BaPbHf2O6 (#25)
functional: SevenNet-l3i5 (machine-learned potential)
Voigt–Reuss–Hill shear modulus: 76.25 GPa
Hill-averaged Young's modulus: 194.3 GPa
Poisson's ratio (Voigt–Reuss–Hill average): 0.274
vL (polycrystal): 5.221 km/s
aggregate shear-wave velocity VS: 2.912 km/s
Debye characteristic temperature from elastic data: 393.8 K

SrIr3Al2 (#191)
functional: SevenNet-0 (machine-learned potential)
Voigt–Reuss–Hill shear modulus: 36.43 GPa
Hill-averaged Young's modulus: 98.87 GPa
elastic constant C11: 156.0 GPa
elastic constant C12: 75.89 GPa
elastic constant C13: 101.2 GPa
elastic constant C33: 181.7 GPa

B4As3N (P-43m)
functional: MACE-MPA-0 (machine-learned potential)
Voigt–Reuss–Hill shear modulus: 86.70 GPa
Hill-averaged Young's modulus: 221.1 GPa
elastic constant C11: 229.3 GPa
elastic constant C12: 130.8 GPa
elastic constant C44: 126.6 GPa
Poisson's ratio (Voigt–Reuss–Hill average): 0.275

Sn5GeSe6 (C2/m)
functional: MACE-MPA-0 (machine-learned potential)
Voigt–Reuss–Hill shear modulus: 20.16 GPa
Hill-averaged Young's modulus: 53.09 GPa
Poisson's ratio (Voigt–Reuss–Hill average): 0.317
vL (polycrystal): 3.573 km/s
aggregate shear-wave velocity VS: 1.850 km/s
Debye characteristic temperature from elastic data: 206.1 K

Fe2Pt7 (#69)
functional: PET-OMat-S (machine-learned potential)
Voigt–Reuss–Hill shear modulus: 74.40 GPa
Hill-averaged Young's modulus: 197.9 GPa
Poisson's ratio (Voigt–Reuss–Hill average): 0.330
vL (polycrystal): 4.009 km/s
aggregate shear-wave velocity VS: 2.020 km/s
Debye characteristic temperature from elastic data: 273.8 K

Zr3PdNiCuAl3 (#174)
functional: EAM (force field)
remark: doubtful: it relaxed to a cell whose proportions differ from the given one's by over 8%
Voigt–Reuss–Hill shear modulus: 21.37 GPa
Hill-averaged Young's modulus: 60.48 GPa
elastic constant C11: 134.5 GPa
elastic constant C12: 101.9 GPa
elastic constant C13: 115.2 GPa
elastic constant C33: 137.7 GPa

Ru2NiSnSi2 (#123), cell parameters taken from Ru2NiGeSi2
functional: PBEsol
remark: doubtful: a control may not isolate what it is meant to, or may not be quite as described
Voigt–Reuss–Hill shear modulus: 92.04 GPa
Hill-averaged Young's modulus: 250.9 GPa
elastic constant C11: 433.6 GPa
elastic constant C12: 205.8 GPa
elastic constant C13: 254.7 GPa
elastic constant C33: 460.6 GPa

WCoNiCu (Pmmm)
functional: SevenNet-0 (machine-learned potential)
remark: doubtful: it relaxed to a cell whose proportions differ from the given one's by over 8%
Voigt–Reuss–Hill shear modulus: 80.50 GPa
Hill-averaged Young's modulus: 217.6 GPa
Poisson's ratio (Voigt–Reuss–Hill average): 0.352
vL (polycrystal): 5.320 km/s
aggregate shear-wave velocity VS: 2.545 km/s
Debye characteristic temperature from elastic data: 370.2 K

CdHgZnSe3 (#156)
functional: PBEsol
Voigt–Reuss–Hill shear modulus: 17.28 GPa
Hill-averaged Young's modulus: 46.88 GPa
elastic constant C11: 79.25 GPa
elastic constant C12: 40.70 GPa
elastic constant C13: 39.17 GPa
elastic constant C33: 94.66 GPa

Ag (#225)
functional: PET-OMat-S (machine-learned potential)
Voigt–Reuss–Hill shear modulus: 21.85 GPa
Hill-averaged Young's modulus: 60.51 GPa
elastic constant C11: 102.4 GPa
elastic constant C12: 79.86 GPa
elastic constant C44: 33.95 GPa
Poisson's ratio (Voigt–Reuss–Hill average): 0.385
experiment: shear modulus 30.3 GPa (293 K, isotropic aggregate), Young's modulus 82.7 GPa (293 K, isotropic aggregate), C11 120 GPa (fcc, single crystal, 298 K), C12 89.7 GPa (single crystal, 293 K, isothermal), C44 45.5 GPa (cubic, single crystal, 298 K, adiabatic), Poisson's ratio 0.37 (fcc, 298 K)

Mg2InAl2 (P2/m)
functional: PET-MAD-S 1.6 (machine-learned potential)
Voigt–Reuss–Hill shear modulus: 16.25 GPa
Hill-averaged Young's modulus: 43.88 GPa
Poisson's ratio (Voigt–Reuss–Hill average): 0.350
vL (polycrystal): 4.431 km/s
aggregate shear-wave velocity VS: 2.126 km/s
Debye characteristic temperature from elastic data: 261.8 K

Sc2Cu2Ga (P4/mbm)
functional: PET-MAD-S 1.6 (machine-learned potential)
Voigt–Reuss–Hill shear modulus: 32.00 GPa
Hill-averaged Young's modulus: 85.09 GPa
elastic constant C11: 124.8 GPa
elastic constant C12: 58.58 GPa
elastic constant C13: 72.38 GPa
elastic constant C33: 95.74 GPa

CrZrNbN3 (#107)
functional: SevenNet-0 (machine-learned potential)
Voigt–Reuss–Hill shear modulus: 96.04 GPa
Hill-averaged Young's modulus: 257.6 GPa
elastic constant C11: 390.5 GPa
elastic constant C12: 288.1 GPa
elastic constant C13: 122.5 GPa
elastic constant C33: 589.8 GPa

ordered Sn0.5Ge0.5 (#216)
functional: GFN1-xTB (tight binding)
Voigt–Reuss–Hill shear modulus: 22.94 GPa
Hill-averaged Young's modulus: 61.58 GPa
Poisson's ratio (Voigt–Reuss–Hill average): 0.342
Vickers hardness predicted by an empirical model: 3.464 GPa
vL (polycrystal): 4.126 km/s
aggregate shear-wave velocity VS: 2.021 km/s

MgSnCl6 (#148)
functional: SevenNet-0 (machine-learned potential)
Voigt–Reuss–Hill shear modulus: 16.23 GPa
Hill-averaged Young's modulus: 38.31 GPa
elastic constant C11: 33.40 GPa
elastic constant C12: 3.38 GPa
elastic constant C13: 15.65 GPa
elastic constant C33: 59.28 GPa

Cd3Hg3Se5Te (P3m1)
functional: SG4
Voigt–Reuss–Hill shear modulus: 13.73 GPa
Hill-averaged Young's modulus: 37.67 GPa
elastic constant C11: 72.24 GPa
elastic constant C12: 40.27 GPa
elastic constant C13: 34.97 GPa
elastic constant C33: 76.05 GPa